First-principles data

1. gas-phase dissociation C6H5F⁺ → Ph + F⁺, parent molecule: fluorobenzene: ωB97M-V//ωB97X-D3(BJ) (remark: not checked against measurements) energy change on dissociation at 0 K 13.93 eV
2. CHClI₂⁺(g) dissociating from its rearranged geometry to CHClI(g) and I⁺(g): ωB97M-V//ωB97X-D3(BJ) (remark: not checked against measurements) energy change on dissociation at 0 K 2.96 eV
3. the gas-phase dissociation SiFClI2⁻ → SiFI2 + Cl⁻: ωB97M-V//ωB97X-D3(BJ) (remark: not checked against measurements) energy change on dissociation at 0 K 2.46 eV
4. the gas-phase dissociation SiH3I⁻ → SiH2I + H⁻: ωB97M-V//ωB97X-D3(BJ) (remark: not checked against measurements) energy change on dissociation at 0 K 3.40 eV
5. gas-phase dissociation SnMeCl2⁻ → SnCl2 + CH3⁻: ωB97M-V//ωB97X-D3(BJ) (remark: not checked against measurements) energy change on dissociation at 0 K 4.05 eV
6. gas-phase dissociation of the weakly bound complex SeH(NH₂)⁻ into Se(NH₂) and H⁻: ωB97M-V//ωB97X-D3(BJ) (remark: not checked against measurements) energy change on dissociation at 0 K 2.14 eV
7. the gas-phase dissociation SnH3Me⁻ → SnH2Me + H⁻: ωB97M-V//ωB97X-D3(BJ) (remark: not checked against measurements; the ion is at best metastable) energy change on dissociation at 0 K 1.83 eV
8. I atom loss from gas-phase InH₂I⁻ to give InH₂⁻: ωB97M-V//ωB97X-D3(BJ) (remark: not checked against measurements) energy change on dissociation at 0 K 2.84 eV
9. gas-phase dissociation RhCp(CO)(PH3)⁻ → Rh(CO)(PH3)⁻ + Cp: ωB97M-V//ωB97X-D3(BJ) (remark: not checked against measurements) energy change on dissociation at 0 K 2.56 eV
10. SOF₃⁺ formation from gaseous SOF₄⁺ by neutral loss of F: ωB97M-V//ωB97X-D3(BJ) (remark: not checked against measurements) energy change on dissociation at 0 K 0.21 eV
11. the gas-phase dissociation Ti(NHMe)4⁺ → Ti(NHMe)3⁺ + NHMe: ωB97M-V//ωB97X-D3(BJ) (remark: not checked against measurements) energy change on dissociation at 0 K 2.06 eV
12. gas-phase dissociation Ru(allyl)I(CO)⁺ → Ru(allyl)(CO)⁺ + I: ωB97M-V//ωB97X-D3(BJ) (remark: not checked against measurements) energy change on dissociation at 0 K 1.67 eV